First-principles data

Crystal	Space group	Method	Result
NaAcH₂F₆	#15	r2SCAN	electrons per atom (filled shells, F 2p) 5.6; band centre from the valence band top (filled shells, F 2p) -1.39 eV
Cu₂CoMn₃(PO₄)₆	#1	r2SCAN+U	other spins edge below the valence band top 0.70 eV; other spins edge above the conduction band bottom 0.34 eV